Relaxed structures from a DFT study of one impact of a neutral 5 eV F atom on amorphous SiO2 with 1.4 free OH per nm²; incident along the normal, aimed at a point 0.1 Å from the highest Si atom, on a line that passes 1.28 Å from O at the top and 1.96 Å from H 0.1 Å above the top

They can include metastable forms, forms that only their symmetry keeps from distorting, and reference structures, such as a clean host or a free molecule. Many lattices were held, and may come from another functional. Learned potentials proposed many of the starting structures, and made any amorphous part.

A slab after an impact (1 F, 15 H, 115 O and 58 Si atoms), relaxed in r2SCAN with the first 38 atoms held:
189
Lattice="11.8639 12.0409 0 -12.2324 12.0409 0 0 0 24" pbc="T T F"
H -5.553 8.504 2
H 6.495 8.504 2
H 1.397 2.37 2.221
H -0.609 11.547 2.235
H 1.212 14.411 2.221
H -6.341 16.294 2.189
H 5.707 16.294 2.189
H -0.793 23.588 2.235
O 0.269 11.59 2.618
O 0.085 23.631 2.618
O 0.771 2.226 2.933
O 0.587 14.267 2.933
O -4.071 15.686 3.092
O 7.977 15.686 3.092
H -1.415 4.226 3.212
H -1.599 16.267 3.212
Si -5.477 8.685 3.449
Si 6.571 8.685 3.449
Si -5.627 15.999 3.436
Si 6.421 15.999 3.436
O -4.856 10.182 3.744
O 7.192 10.182 3.744
Si -11.461 12.805 3.654
Si 0.587 12.805 3.654
H 2.94 4.14 3.884
H 2.756 16.181 3.884
Si -2.604 3.98 4.027
Si -2.789 16.021 4.027
O -4.499 7.546 4.092
O -6.972 8.57 4.086
O 5.076 8.57 4.086
O -6.291 14.709 4.147
O 5.757 14.709 4.147
O -4.683 19.587 4.092
O -9.996 12.446 4.21
O 2.052 12.446 4.21
O -5.744 17.223 4.481
O 6.304 17.223 4.481
O 8.844 12.131 4.645
O -0.429 0.755 4.689
O -3.197 12.126 4.652
O -0.607 12.799 4.7
O -2.98 5.373 4.824
O -3.17 17.412 4.829
O -2.325 2.624 4.856
O -2.507 14.665 4.854
Si -4.387 6.188 5.012
O -8.156 10.826 4.987
O 3.793 10.774 4.994
Si -4.576 18.23 5.018
Si -4.185 10.892 5.056
Si 7.868 10.892 5.056
Si -2.07 13.159 5.222
Si 9.976 13.157 5.217
Si -7.8 9.292 5.292
Si 4.205 9.256 5.284
Si 2.703 16.382 5.34
Si 2.88 4.297 5.352
Si -8.976 12.143 5.439
Si 3.047 12.13 5.445
O 2.717 5.879 5.537
O 2.692 17.984 5.46
O 2.817 8.45 5.559
Si -6.965 14.635 5.627
Si 5.072 14.604 5.622
O 2.66 20.557 5.58
O 4.196 13.249 5.682
O -7.86 13.293 5.694
O -3.31 9.808 5.93
O 8.771 9.841 5.948
O -5.387 11.48 6.015
O 6.65 11.46 6.006
O 4.07 15.81 5.985
O -7.921 15.89 5.962
O 1.723 3.513 6.213
O 1.476 15.727 6.204
Si 2.6 7.149 6.494
Si 2.474 19.213 6.461
O -4.587 6.446 6.598
O -6.867 9.183 6.629
O 5.11 9.182 6.638
O -4.786 18.481 6.606
O -5.791 14.784 6.725
O 6.25 14.779 6.715
O -9.809 11.931 6.826
O 2.176 11.981 6.813
O -1.801 13.11 6.808
O 10.26 13.097 6.802
O 1.15 7.028 7.228
O 1.007 19.051 7.164
O -2.966 3.265 7.396
O -3.151 15.318 7.401
O 3.77 7.189 7.637
Si -3.142 9.661 7.551
Si 8.893 9.654 7.571
Si -5.185 11.721 7.618
Si 6.858 11.716 7.606
O 3.625 19.244 7.622
O -4.212 13.005 7.697
O 7.844 12.992 7.651
Si -4.567 14.592 7.733
Si 7.479 14.578 7.717
Si -1.695 2.307 7.823
O -0.338 3.177 7.837
Si 1.271 3.382 7.782
Si -1.876 14.362 7.83
O -0.519 15.229 7.836
Si 1.084 15.473 7.773
O -3.199 8.119 8.03
Si -7.181 8.379 8.015
Si 4.816 8.381 8.025
O -3.41 20.147 8.021
Si -4.414 7.028 8.104
O -1.788 10.378 8.067
Si -4.636 19.079 8.111
O -4.456 10.386 8.177
O 7.567 10.374 8.172
O -1.998 22.368 8.162
Si -10.29 12.432 8.304
Si 1.738 12.494 8.297
O 1.985 2.035 8.404
O 1.838 14.137 8.369
O 1.623 4.793 8.577
O -5.817 7.718 8.578
O 6.192 7.732 8.574
O -11.823 11.975 8.609
O 0.188 12.092 8.619
O -6.386 12.153 8.642
O 5.667 12.166 8.63
O 1.454 16.855 8.597
Si 1.056 6.344 8.709
Si 0.89 18.397 8.657
O -7.835 9.44 9.046
O 4.172 9.441 9.064
O -4.018 5.906 9.211
Si -0.812 10.958 9.235
O -4.955 15.047 9.219
O 7.101 15.021 9.208
O -2.222 13.737 9.273
O 9.826 13.722 9.267
O -4.269 17.993 9.257
O -0.611 18.333 9.289
Si -0.983 22.949 9.287
O -0.427 6.271 9.369
O -9.323 11.708 9.398
O 2.71 11.747 9.371
O 1.827 7.467 9.647
O 1.67 19.499 9.595
O 0.128 9.744 9.744
O -0.039 21.742 9.821
Si -8.485 10.491 10.099
Si 3.526 10.527 10.088
O -4.401 11.889 10.315
O 7.655 11.888 10.286
Si -6.035 12.259 10.273
Si 6.016 12.255 10.262
Si -2.959 12.736 10.341
Si 9.098 12.724 10.344
O -1.778 11.587 10.434
Si 1.12 8.694 10.495
O 10.294 11.593 10.465
Si 0.989 20.681 10.51
Si -3.849 5.764 10.836
Si -4.759 14.797 10.81
Si 7.293 14.783 10.802
O -7.216 11.262 10.875
O 4.821 11.266 10.851
Si -4.034 17.832 10.872
Si -0.885 18.431 10.903
Si -0.694 6.422 10.987
O -9.566 9.566 10.986
O 2.402 9.658 10.977
O -6.047 13.735 11.025
O 6.007 13.724 11.027
O -2.293 6.166 11.208
O -2.468 18.222 11.182
O 7.511 16.313 11.345
O 0.026 7.856 11.435
O -3.466 13.935 11.365
O 8.592 13.928 11.366
O -4.552 16.329 11.368
O -0.062 19.77 11.441
O -4.835 6.773 11.632
F -0.219 17.186 11.621
O -4.867 18.919 11.741
O 0.1 5.295 11.843
H -4.475 7.629 11.902
H -0.336 4.439 11.961
H 6.455 6.657 11.979

A free molecule (1 H and 1 O atoms, net moment 1 μB), relaxed in r2SCAN:
2
pbc="F F F"
H 0.029 -0.253 -0.419
O -0.029 0.253 0.419
